DFT results

## Si: silicon with 2 O and 1 Si added, structure a44df0
PBEsol results
net change in energy since the start: 0.48 eV

## HfO2: monoclinic HfO2 with 4 O added, structure 783c5f
PBEsol results
net change in energy since the start: -0.64 eV